Relaxed structures from a DFT study of the aqueous equilibrium [Sr(C6H5O7)(H2O)5]⁻ ⇌ [Sr(C6H5O7)(OH)(H2O)4]²⁻ + H⁺; ligand, in any protonation state: citrate

They can include metastable forms and fragments. Learned potentials proposed many of the starting structures.

A dissolved species (6 C, 14 H, 12 O and 1 Sr atoms, charge -2, singlet), relaxed in B3LYP-D4 in a continuum of water:
33
pbc="F F F"
Sr -1.004 0.606 -0.9
O 0.706 -1.035 0.084
C 0.917 -0.85 1.488
C -0.076 -1.749 2.227
C -1.565 -1.478 1.964
O -2.385 -2.204 2.582
O -1.899 -0.558 1.155
C 2.376 -1.242 1.814
C 3.42 -0.483 0.979
O 3.166 -0.333 -0.267
O 4.467 -0.083 1.536
C 0.709 0.643 1.914
O 0.784 0.9 3.136
O 0.5 1.497 1
H 0.091 -1.68 3.312
H 0.124 -2.796 1.948
H 2.578 -1.099 2.883
H 2.497 -2.315 1.588
O -1.701 2.24 -2.995
O -3.199 0.314 -2.195
O -1.81 2.787 0.385
O -1.341 -1.386 -2.701
O 1.343 1.174 -1.98
H 1.592 -0.843 -0.329
H -0.979 2.744 0.904
H -1.335 2.07 -3.875
H -2.464 1.586 -2.882
H -4.154 0.223 -2.08
H -1.827 3.672 -0.01
H -2.22 -0.886 -2.7
H -0.985 -1.298 -3.598
H 1.577 1.059 -2.913
H 2.095 0.802 -1.476

A dissolved species (6 C, 16 H, 13 O and 1 Sr atoms, charge -2, singlet), relaxed in B3LYP-D4 in a continuum of water:
36
pbc="F F F"
Sr 0.982 2.023 0.154
O 0.327 -2.246 0.849
C -0.87 -1.848 0.148
C -0.515 -1.727 -1.348
C -1.523 -1.045 -2.277
O -2.731 -1.387 -2.235
O -1.062 -0.187 -3.099
C -1.973 -2.88 0.44
C -1.592 -4.318 0.066
O -0.396 -4.684 0.313
O -2.472 -5.066 -0.427
C -1.233 -0.465 0.77
O -1.113 0.559 0.042
O -1.551 -0.436 1.987
H 0.445 -1.203 -1.422
H -0.352 -2.743 -1.745
H -2.9 -2.595 -0.069
H -2.168 -2.876 1.525
O -0.052 1.81 2.577
O 2.572 3.784 -0.551
O -0.809 3.86 -0.124
O 2.158 -0.241 0.635
O 3.057 2.847 1.763
O 0.968 1.308 -2.307
H 0.226 0.721 -2.644
H 0.515 1.636 3.343
H 3.249 3.819 -1.24
H 2.798 -0.296 1.36
H 2.899 3.5 2.461
H -0.685 4.686 -0.616
H 0.361 -3.236 0.735
H 3.071 3.369 0.883
H 1.596 -1.052 0.715
H 1.213 1.885 -3.044
H -1.763 3.686 -0.149
H -0.675 1.043 2.532

A dissolved species with 12 outer waters (6 C, 38 H, 24 O and 1 Sr atoms, charge -2, singlet), relaxed in B3LYP-D4 in a continuum of water:
69
pbc="F F F"
Sr -1.498 0.205 -0.35
O 0.105 -1.836 -0.036
C 0.495 -2.078 1.317
C -0.503 -3.073 1.908
C -1.968 -2.616 1.916
O -2.808 -3.439 2.381
O -2.276 -1.472 1.478
C 1.931 -2.657 1.32
C 2.932 -1.682 0.697
O 2.66 -1.232 -0.465
O 3.953 -1.344 1.346
C 0.505 -0.76 2.156
O 0.792 -0.856 3.369
O 0.252 0.324 1.548
H -0.222 -3.317 2.943
H -0.448 -4.014 1.338
H 2.235 -2.913 2.341
H 1.924 -3.578 0.714
O -1.823 1.926 -2.519
O -3.992 0.305 -0.723
O -1.532 2.645 0.651
O -1.598 -1.301 -2.517
O 0.916 0.84 -1.467
H 0.931 -1.6 -0.515
H -0.647 3 0.425
H -1.685 1.446 -3.349
H -2.789 2.143 -2.494
H -4.633 0.024 -0.056
H -2.158 3.306 0.274
H -2.484 -1.173 -2.928
H -0.924 -1.024 -3.172
H 0.89 0.534 -2.403
H 1.624 0.308 -1.055
O 1.007 3.436 -0.544
H 1.039 2.541 -0.956
H 0.463 3.969 -1.163
O -2.031 -5.867 3.277
H -2.859 -6.321 3.49
H -2.311 -4.972 2.945
O -3.16 4.54 -0.61
H -2.43 4.732 -1.235
H -3.717 3.885 -1.093
O 2.354 -2.405 -2.934
H 2.527 -2.056 -2.028
H 3.226 -2.478 -3.348
O 0.689 -0.47 -3.882
H 0.892 -0.181 -4.783
H 1.341 -1.185 -3.663
O 4.257 1.395 1.933
H 4.142 0.468 1.63
H 3.35 1.792 1.922
O 4.808 0.962 4.57
H 5.739 1.181 4.721
H 4.644 1.183 3.616
O -4.269 -0.898 -3.027
H -4.233 -0.44 -2.119
H -4.513 -0.2 -3.652
O 4.382 -1.8 4.047
H 4.184 -1.716 3.086
H 4.554 -0.875 4.326
O -4.412 2.487 -1.915
H -4.353 1.592 -1.382
H -5.173 2.421 -2.508
O 1.748 2.517 2.026
H 1.163 1.719 1.952
H 1.548 3.013 1.207
O -0.88 4.491 -2.302
H -1.161 3.569 -2.526
H -0.714 4.932 -3.148
